Computed values

| Crystal | Space group | Theory | Result |
|---|---|---|---|
| lithium titanium sulfide (LiTi<sub>3</sub>S<sub>6</sub>) | P-3m1 | r2SCAN+rVV10 | V<sub>zz</sub>(Li) -0.03 ×10²¹ V/m² |
| cesium tantalum vanadium sulfide (CsTaVS<sub>5</sub>) | P-1 | r2SCAN+rVV10 | V<sub>zz</sub>(Cs) -3.53 ×10²¹ V/m²; cesium electric field gradient (EFG) asymmetry parameter 0.89; magnitude of the Cs quadrupole coupling constant 0.293 MHz; highest-frequency Cs NQR line 0.057 MHz; V<sub>zz</sub>(Ta) -10.9 ×10²¹ V/m²; tantalum electric field gradient (EFG) asymmetry parameter 0.44 |
| Fe2Co8Rh | C2/m | DFT-r2SCAN | V<sub>zz</sub>(Fe) 1.00 ×10²¹ V/m²; iron electric field gradient (EFG) asymmetry parameter 0.42; V<sub>zz</sub>(Rh) -1.37 ×10²¹ V/m²; rhodium electric field gradient (EFG) asymmetry parameter 0.69 |
| Cu2CdSnS4 | Pmn21 | DFT-r2SCAN | V<sub>zz</sub>(Cu) -1.14 ×10²¹ V/m²; copper electric field gradient (EFG) asymmetry parameter 0.88; magnitude of the Cu quadrupole coupling constant 6.07 MHz; highest-frequency Cu NQR line 3.40 MHz; V<sub>zz</sub>(Cd) 0.84 ×10²¹ V/m²; cadmium electric field gradient (EFG) asymmetry parameter 0.51 |
| ZrSbSe<sub>4</sub> | C2/m | r2SCAN+rVV10 | V<sub>zz</sub>(Zr) -0.53 ×10²¹ V/m²; zirconium electric field gradient (EFG) asymmetry parameter 0.18; magnitude of the Zr quadrupole coupling constant 2.28 MHz; highest-frequency Zr NQR line 0.678 MHz; V<sub>zz</sub>(Sb) 4.36 ×10²¹ V/m²; antimony electric field gradient (EFG) asymmetry parameter 0.21 |
| silver palladium gallium oxide (AgPdGaO<sub>4</sub>) | Imma | DFT-r2SCAN | V<sub>zz</sub>(Ag) -2.92 ×10²¹ V/m²; silver electric field gradient (EFG) asymmetry parameter 0.15; V<sub>zz</sub>(Ga) -5.38 ×10²¹ V/m²; gallium electric field gradient (EFG) asymmetry parameter 0.70; magnitude of the Ga quadrupole coupling constant 22.3 MHz; highest-frequency Ga NQR line 12.0 MHz |
| Pd4In3Al | R3 | DFT-r2SCAN | V<sub>zz</sub>(In) -8.40 ×10²¹ V/m²; indium electric field gradient (EFG) asymmetry parameter 0.29; magnitude of the In quadrupole coupling constant 157 MHz; highest-frequency In NQR line 26.0 MHz; V<sub>zz</sub>(Al) -2.59 ×10²¹ V/m²; aluminum electric field gradient (EFG) asymmetry parameter 0.00 |
| rubidium tin chloride (Rb<sub>2</sub>SnCl<sub>6</sub>) | Fm-3m | r2SCAN+rVV10 | V<sub>zz</sub>(Rb) 0.00 ×10²¹ V/m²; V<sub>zz</sub>(Sn) 0.00 ×10²¹ V/m²; V<sub>zz</sub>(Cl) 15.8 ×10²¹ V/m²; chlorine electric field gradient (EFG) asymmetry parameter 0.00; magnitude of the Cl quadrupole coupling constant 31.2 MHz; highest-frequency Cl NQR line 15.6 MHz |
| C<sub>6</sub>H<sub>18</sub>B<sub>3</sub>Cl<sub>6</sub>N<sub>3</sub>Si<sub>3</sub> | R3c | r2SCAN+rVV10 | V<sub>zz</sub>(B) 3.15 ×10²¹ V/m²; boron electric field gradient (EFG) asymmetry parameter 0.08; magnitude of the B quadrupole coupling constant 3.09 MHz; highest-frequency B NQR line 1.55 MHz |
| zinc indium telluride (ZnIn<sub>2</sub>Te<sub>4</sub>) | I-42m | r2SCAN+rVV10 | V<sub>zz</sub>(Zn) 0.71 ×10²¹ V/m²; zinc electric field gradient (EFG) asymmetry parameter 0.00; magnitude of the Zn quadrupole coupling constant 2.10 MHz; highest-frequency Zn NQR line 0.630 MHz; V<sub>zz</sub>(In) -1.45 ×10²¹ V/m²; indium electric field gradient (EFG) asymmetry parameter 0.00 |
| intermetallic SrMgPd<sub>2</sub>Al | I-4m2 | DFT-r2SCAN | V<sub>zz</sub>(Sr) 4.38 ×10²¹ V/m²; strontium electric field gradient (EFG) asymmetry parameter 0.00; magnitude of the Sr quadrupole coupling constant 32.3 MHz; highest-frequency Sr NQR line 5.38 MHz; V<sub>zz</sub>(Mg) 0.78 ×10²¹ V/m²; magnesium electric field gradient (EFG) asymmetry parameter 0.00 |
| intermetallic Mn<sub>2</sub>RhPd | Cmmm | DFT-r2SCAN | V<sub>zz</sub>(Mn) -1.66 ×10²¹ V/m²; manganese electric field gradient (EFG) asymmetry parameter 0.00; magnitude of the Mn quadrupole coupling constant 13.2 MHz; highest-frequency Mn NQR line 3.97 MHz; V<sub>zz</sub>(Rh) 2.06 ×10²¹ V/m²; rhodium electric field gradient (EFG) asymmetry parameter 0.46 |
| Sr2Rh3AgSn4 | P-4m2 | DFT-r2SCAN | V<sub>zz</sub>(Sr) 1.81 ×10²¹ V/m²; strontium electric field gradient (EFG) asymmetry parameter 0.65; magnitude of the Sr quadrupole coupling constant 13.3 MHz; highest-frequency Sr NQR line 2.15 MHz; V<sub>zz</sub>(Ag) 6.08 ×10²¹ V/m²; silver electric field gradient (EFG) asymmetry parameter 0.00 |
| C<sub>17</sub>H<sub>10</sub>AgF<sub>5</sub>N<sub>4</sub>O<sub>2</sub> | P-1 | r2SCAN+rVV10 | V<sub>zz</sub>(Ag) 9.02 ×10²¹ V/m²; silver electric field gradient (EFG) asymmetry parameter 0.35 |
| indium chromium fluoride (In<sub>2</sub>CrF<sub>4</sub>) | P2/m | r2SCAN+U+rVV10 | V<sub>zz</sub>(In) 4.46 ×10²¹ V/m²; indium electric field gradient (EFG) asymmetry parameter 0.26; magnitude of the In quadrupole coupling constant 83.3 MHz; highest-frequency In NQR line 13.8 MHz; V<sub>zz</sub>(Cr) -10.6 ×10²¹ V/m²; chromium electric field gradient (EFG) asymmetry parameter 0.39 |
| cobalt silicide (Co<sub>2</sub>Si<sub>3</sub>) | P-3m1 | DFT-r2SCAN | V<sub>zz</sub>(Co) 1.36 ×10²¹ V/m²; cobalt electric field gradient (EFG) asymmetry parameter 0.00; magnitude of the Co quadrupole coupling constant 13.8 MHz; highest-frequency Co NQR line 2.95 MHz |
| Sr3CoNbO7 | Cm | r2SCAN+U | V<sub>zz</sub>(Co) 19.3 ×10²¹ V/m²; cobalt electric field gradient (EFG) asymmetry parameter 0.28; magnitude of the Co quadrupole coupling constant 196 MHz; highest-frequency Co NQR line 41.6 MHz; V<sub>zz</sub>(Nb) -6.46 ×10²¹ V/m²; niobium electric field gradient (EFG) asymmetry parameter 0.66 |
| CuLaBaTe<sub>2</sub>S | Cmcm | r2SCAN+rVV10 | V<sub>zz</sub>(Te) 15.7 ×10²¹ V/m²; tellurium electric field gradient (EFG) asymmetry parameter 0.45; V<sub>zz</sub>(S) 6.85 ×10²¹ V/m²; sulfur electric field gradient (EFG) asymmetry parameter 0.64; magnitude of the S quadrupole coupling constant 11.5 MHz; highest-frequency S NQR line 6.12 MHz |
| tungsten chromium aluminum carbide (W<sub>4</sub>Cr<sub>2</sub>Al<sub>3</sub>C<sub>3</sub>) | C2/c | DFT-r2SCAN | V<sub>zz</sub>(Cr) 1.80 ×10²¹ V/m²; chromium electric field gradient (EFG) asymmetry parameter 0.62; magnitude of the Cr quadrupole coupling constant 6.52 MHz; highest-frequency Cr NQR line 3.46 MHz |
| intermetallic Rh<sub>2</sub>GaAl | P4/mmm | DFT-r2SCAN | V<sub>zz</sub>(Rh) -0.33 ×10²¹ V/m²; rhodium electric field gradient (EFG) asymmetry parameter 0.53; V<sub>zz</sub>(Ga) 0.87 ×10²¹ V/m²; gallium electric field gradient (EFG) asymmetry parameter 0.00; magnitude of the Ga quadrupole coupling constant 3.61 MHz; highest-frequency Ga NQR line 1.80 MHz |
| nickel tin sulfide (NiSnS) | P2<sub>1</sub>3 | DFT-r2SCAN | V<sub>zz</sub>(Ni) -1.24 ×10²¹ V/m²; nickel electric field gradient (EFG) asymmetry parameter 0.00; magnitude of the Ni quadrupole coupling constant 4.85 MHz; highest-frequency Ni NQR line 2.43 MHz; V<sub>zz</sub>(Sn) 19.0 ×10²¹ V/m²; tin electric field gradient (EFG) asymmetry parameter 0.00 |
| C<sub>14</sub>H<sub>28</sub>CdN<sub>2</sub>O<sub>12</sub>S<sub>2</sub> | P-1 | r2SCAN+rVV10 | V<sub>zz</sub>(S) 1.51 ×10²¹ V/m²; sulfur electric field gradient (EFG) asymmetry parameter 0.94; magnitude of the S quadrupole coupling constant 2.54 MHz; highest-frequency S NQR line 1.44 MHz |
| intermetallic Ti<sub>4</sub>RuCu | P4/mmm | DFT-r2SCAN | V<sub>zz</sub>(Ru) 2.00 ×10²¹ V/m²; ruthenium electric field gradient (EFG) asymmetry parameter 0.00; magnitude of the Ru quadrupole coupling constant 22.2 MHz; highest-frequency Ru NQR line 6.66 MHz; V<sub>zz</sub>(Cu) -4.47 ×10²¹ V/m²; copper electric field gradient (EFG) asymmetry parameter 0.00 |
| intermetallic BaAg<sub>4</sub>Al<sub>9</sub> | I4/mcm | DFT-r2SCAN | V<sub>zz</sub>(Ba) 1.66 ×10²¹ V/m²; barium electric field gradient (EFG) asymmetry parameter 0.00; magnitude of the Ba quadrupole coupling constant 9.46 MHz; highest-frequency Ba NQR line 4.73 MHz; V<sub>zz</sub>(Ag) -3.38 ×10²¹ V/m²; silver electric field gradient (EFG) asymmetry parameter 0.84 |
| CmCoH<sub>4</sub> | Cmcm | DFT-r2SCAN | V<sub>zz</sub>(Co) 5.62 ×10²¹ V/m²; cobalt electric field gradient (EFG) asymmetry parameter 0.02; magnitude of the Co quadrupole coupling constant 57.1 MHz; highest-frequency Co NQR line 12.2 MHz |
| BaPb2(CO3)2F2 | R-3m | r2SCAN+rVV10 | V<sub>zz</sub>(C) 3.06 ×10²¹ V/m²; carbon electric field gradient (EFG) asymmetry parameter 0.00; V<sub>zz</sub>(O) 10.8 ×10²¹ V/m²; oxygen electric field gradient (EFG) asymmetry parameter 0.71; magnitude of the O quadrupole coupling constant 6.69 MHz; highest-frequency O NQR line 1.86 MHz |
| C15 Fe<sub>2</sub>Np | - | DFT-r2SCAN | V<sub>zz</sub>(Np) 0.00 ×10²¹ V/m²; V<sub>zz</sub>(Fe) -6.55 ×10²¹ V/m²; iron electric field gradient (EFG) asymmetry parameter 0.00 |
| intermetallic Ru<sub>2</sub>MnAl | P4/mmm | DFT-r2SCAN | V<sub>zz</sub>(Ru) 1.66 ×10²¹ V/m²; ruthenium electric field gradient (EFG) asymmetry parameter 0.09; magnitude of the Ru quadrupole coupling constant 18.5 MHz; highest-frequency Ru NQR line 5.53 MHz; V<sub>zz</sub>(Mn) 1.02 ×10²¹ V/m²; manganese electric field gradient (EFG) asymmetry parameter 0.17 |
| C<sub>23</sub>H<sub>16</sub>O | P-1 | r2SCAN+rVV10 | V<sub>zz</sub>(O) -18.1 ×10²¹ V/m²; oxygen electric field gradient (EFG) asymmetry parameter 0.28; magnitude of the O quadrupole coupling constant 11.2 MHz; highest-frequency O NQR line 3.31 MHz |
| C<sub>24</sub>H<sub>16</sub>Cl<sub>4</sub>I<sub>2</sub>N<sub>4</sub>O<sub>4</sub>Ru<sub>2</sub> | P-1 | r2SCAN+rVV10 | V<sub>zz</sub>(Ru) 12.4 ×10²¹ V/m²; ruthenium electric field gradient (EFG) asymmetry parameter 0.21; magnitude of the Ru quadrupole coupling constant 138 MHz; highest-frequency Ru NQR line 41.1 MHz; V<sub>zz</sub>(I) 124 ×10²¹ V/m²; iodine electric field gradient (EFG) asymmetry parameter 0.02 |
| potassium scandium zirconium sulfide (K<sub>3</sub>ScZr<sub>2</sub>S<sub>6</sub>) | C2/m | DFT-r2SCAN | V<sub>zz</sub>(Sc) -0.51 ×10²¹ V/m²; scandium electric field gradient (EFG) asymmetry parameter 0.04; magnitude of the Sc quadrupole coupling constant 2.73 MHz; highest-frequency Sc NQR line 0.584 MHz; V<sub>zz</sub>(Zr) -1.03 ×10²¹ V/m²; zirconium electric field gradient (EFG) asymmetry parameter 0.02 |
| intermetallic Sc<sub>2</sub>MgAu<sub>4</sub>Zn | R-3m | DFT-r2SCAN | V<sub>zz</sub>(Sc) 0.12 ×10²¹ V/m²; scandium electric field gradient (EFG) asymmetry parameter 0.00; magnitude of the Sc quadrupole coupling constant 0.613 MHz; highest-frequency Sc NQR line 0.131 MHz; V<sub>zz</sub>(Mg) -0.15 ×10²¹ V/m²; magnesium electric field gradient (EFG) asymmetry parameter 0.00 |